[HSE06] WCoNi2 in I4/mmm, (100) surface, 3.5 Å film: calculated band gap = 0.00 eV
[r2SCAN] Ca2Ir2InSn3(010) surface in Cm, No. 8, film thickness 4.3 Å: calculated band gap = 0.00 eV
[PBEsol] BaSrPt(11-20) surface in P3m1, No. 156, film thickness 8.8 Å: calculated band gap = 0.00 eV
[HISS] Ca3Pd2 in P4/mbm, No. 127: calculated band gap = 0.00 eV